Calculated properties

gaseous SiF4(NHMe2), name: (dimethylamine)tetrafluorosilicon by ωB97M-V//ωB97X-D3(BJ) (remark: the ion is at best metastable) => Si 3s character of the added electron's orbital in the dissociated anion 37 %, Si 3p character of the added electron's orbital in the dissociated anion 28 %, F 2p character of the added electron's orbital in the dissociated anion 23 %, excess-electron MO character beyond the occupied free-atom AO shells in the dissociated anion 11 %, rms radius of the added electron's orbital after fragmentation of the anion 1.7 Å